Calculated properties

formula	case	theory	remark	result
bilayer of GaSe-type Ga2SSe (S-Ga-Ga-Se from the bottom) on PtSe2 in AbC BccB stacking	stacking order: bottom → top, anions: uppercase, in-plane lattices: strained to match	optB86b-vdW	not checked against measurements	calculated Eg 1.27 eV
polar orthorhombic (Pca21) Hf0.75Zr0.25O2 with Ge on 3.12% of the cation sites	zero stress, single Hf23Zr8GeO64 SQS cell, homogeneous polarization switching with polar and spacer layers interchanged	HSE06 on r2SCAN+rVV10 geometries	another path to the same state is lower	calculated Eg (at the transition state) 5.97 eV
planar-constrained hexagonal h-GaN with 16.7% of the cations replaced by Be and 16.7% by Zr	cell and ions relaxed to zero stress, single Ga32Be8Zr8N48 SQS cell	HSE06 on r2SCAN+rVV10 geometries	this method missed its lab check	calculated Eg (counting any defect levels) 2.24 eV
polar orthorhombic (Pca21) Hf0.75Zr0.25O2 with uncompensated vacancies on 6.25% of the O sites	stress-free, one quasi-random Hf24Zr8O60 cell, lowest unconstrained path found for polarization reversal in 32 formula units	HSE06 on r2SCAN+rVV10 geometries	the saddle is unconfirmed	calculated Eg (at the transition state) 1.64 eV
wurtzite GaN doped with Ca on 18.8% of cation sites and charge-compensated by vacancies on 6.25% of the N sites	cell and ions relaxed to zero stress, single Ga39Ca9N45 SQS cell	DFT-LDA	the same calculation in HSE06 missed its lab check	calculated Eg (counting any defect levels) 0.43 eV
zinc blende AlN with Be on 8.33% of the cation sites and Zr on 8.33% of the cation sites	stress-free, one quasi-random Al40Be4Zr4N48 cell	HSE06 on r2SCAN+rVV10 geometries	this method missed its lab check	calculated Eg (counting any defect levels) 3.62 eV
Y-doped polar orthorhombic HfO2 (Pca2₁) with Y on 6.25% of cation sites and charge-compensating vacancies on 1.56% of O sites	εxx = εyy = +3% referred to the polar phase's (111) plane, this phase's own lowest-energy orientation, one SQS realization, Hf30Y2O63	HSE06 on r2SCAN+rVV10 geometries	not checked against measurements	calculated Eg (counting any defect levels) 5.10 eV
tetragonal ZrO2:Ca,W (P42/nmc, 6.25% Ca and 6.25% W relative to all cations)	cell and ions relaxed to zero stress, single Zr28Ca2W2O64 SQS cell	r2SCAN+rVV10	not checked against measurements	calculated Eg (counting any defect levels) 3.22 eV
antipolar orthorhombic Pbca Hf0.5Zr0.5O2 with a scandium cation fraction of 12.5% and a compensating oxygen-vacancy concentration of 3.12% of O sites	εxx = εyy = -2% referred to the polar phase's (001) plane, this phase's own lowest-energy orientation, one SQS realization, Hf14Zr14Sc4O62	HSE06 on r2SCAN+rVV10 geometries	not checked against measurements	calculated Eg (counting any defect levels) 5.28 eV
planar-constrained hexagonal h-GaN with 12.5% of the cations replaced by Li and 12.5% by Ta	cell and ions relaxed to zero stress, single Ga36Li6Ta6N48 SQS cell	r²SCAN	the same calculation in HSE06 missed its lab check	calculated Eg (counting any defect levels) 0.87 eV
La-doped polar orthorhombic Hf0.5Zr0.5O2 (Pca2₁) with La on 12.5% of cation sites and charge-compensating vacancies on 3.12% of O sites	εxx = εyy = 0% referred to the polar phase's (001) plane, this phase's own lowest-energy orientation, one SQS realization, Hf14Zr14La4O62	HSE06 on r2SCAN+rVV10 geometries	not checked against measurements	calculated Eg (counting any defect levels) 5.30 eV
Sc,V-codoped polar orthorhombic HfO2 (Pca2₁) with 3.12% Sc and 3.12% V on the cation sites	zero stress, single Hf30ScVO64 SQS, lowest-energy unconstrained switching path found, 32 f.u. reversed	HSE06 on r2SCAN+rVV10 geometries	-	calculated Eg (at the transition state) 3.73 eV